Calculated properties

Li4ZnTeO6 (C2) by at 0 K, r2SCAN -> largest component of the clamped Pockels tensor 0.47 pm/V, highest ratio of constant-strain n³r to relative permittivity along the field 0.21 pm/V, maximum clamped electro-optic figure of merit n³r 3.0 pm/V